Calculated properties

optB88-vdW//rev-vdW-DF2 predicts that SiCl2I2 adsorbed on Mo/Si-terminated tetragonal MoSi2(110) (remark: the same calculation in rev-vdW-DF2 missed its lab check on binding energies) has a harmonic ΔG_ads at 200 °C, 10 Pa of -1.44 eV, a harmonic ΔG_ads at 300 °C, 10 Pa of -1.17 eV and a harmonic ΔG_ads at 400 °C, 10 Pa of -0.91 eV.

RPBE//rev-vdW-DF2 predicts that TiCl3 adsorbed on C49 TiSi2(021) with Si termination (a < c < b setting) (remark: the same calculation in rev-vdW-DF2 missed its lab check on binding energies; the surface itself rearranges) has a harmonic ΔG_ads at 200 °C, 10 Pa of 0.54 eV, a harmonic ΔG_ads at 300 °C, 10 Pa of 0.82 eV and a harmonic ΔG_ads at 400 °C, 10 Pa of 1.10 eV.

rev-vdW-DF2 predicts that Al(CH3)3_ads on molybdenum (111) (remark: this method missed its lab check on binding energies; some starts fell apart, so it may be short-lived) has a harmonic ΔG_ads at 200 °C, 10 Pa of -1.63 eV, a harmonic ΔG_ads at 300 °C, 10 Pa of -1.33 eV and a harmonic ΔG_ads at 400 °C, 10 Pa of -1.02 eV.

r²SCAN+rVV10//rev-vdW-DF2 gives Ru(C6H6)(chd) adsorbed on Ru(10-11) (chd: 1,3-cyclohexadiene) (remark: the same calculation in rev-vdW-DF2 missed its lab check on binding energies) a harmonic ΔG_ads at 200 °C, 10 Pa of -0.97 eV, a harmonic ΔG_ads at 300 °C, 10 Pa of -0.68 eV and a harmonic ΔG_ads at 400 °C, 10 Pa of -0.40 eV.

r²SCAN+rVV10//rev-vdW-DF2 gives C2H6 adsorbed on Al/Rh-terminated RhAl(110) (remark: the same calculation in rev-vdW-DF2 missed its lab check on binding energies) a harmonic ΔG_ads at 200 °C, 10 Pa of 0.66 eV, a harmonic ΔG_ads at 300 °C, 10 Pa of 0.85 eV and a harmonic ΔG_ads at 400 °C, 10 Pa of 1.04 eV.

rev-vdW-DF2 gives NHNH adsorbed on Ir(111) (remark: this method missed its lab check on binding energies) a harmonic ΔG_ads at 200 °C, 10 Pa of -0.84 eV, a harmonic ΔG_ads at 300 °C, 10 Pa of -0.58 eV and a harmonic ΔG_ads at 400 °C, 10 Pa of -0.32 eV.

optB88-vdW//rev-vdW-DF2 gives HCl* on Co/Si-terminated CoSi2(110) (remark: the same calculation in rev-vdW-DF2 missed its lab check on binding energies) a harmonic ΔG_ads at 200 °C, 10 Pa of 0.67 eV, a harmonic ΔG_ads at 300 °C, 10 Pa of 0.87 eV and a harmonic ΔG_ads at 400 °C, 10 Pa of 1.06 eV.

rev-vdW-DF2 gives AlCl3 adsorbed on the Al-terminated Al3Ti(110) surface (remark: this method missed its lab check on binding energies) a harmonic ΔG_ads at 200 °C, 10 Pa of -0.81 eV, a harmonic ΔG_ads at 300 °C, 10 Pa of -0.57 eV and a harmonic ΔG_ads at 400 °C, 10 Pa of -0.32 eV.

r²SCAN+rVV10//rev-vdW-DF2 predicts that AlCl2I adsorbed on the Al-terminated Al3Ta(110) surface (remark: the same calculation in rev-vdW-DF2 missed its lab check on binding energies) has a harmonic ΔG_ads at 200 °C, 10 Pa of -1.20 eV, a harmonic ΔG_ads at 300 °C, 10 Pa of -0.93 eV and a harmonic ΔG_ads at 400 °C, 10 Pa of -0.66 eV.

r²SCAN+rVV10//rev-vdW-DF2 predicts that CH3CH(CH3)NH2 adsorbed on the Rh (111) facet (remark: the same calculation in rev-vdW-DF2 missed its lab check on binding energies; the slab's lower magnetic state isn't used) has a harmonic ΔG_ads at 200 °C, 10 Pa of -0.34 eV, a harmonic ΔG_ads at 300 °C, 10 Pa of -0.09 eV and a harmonic ΔG_ads at 400 °C, 10 Pa of 0.17 eV.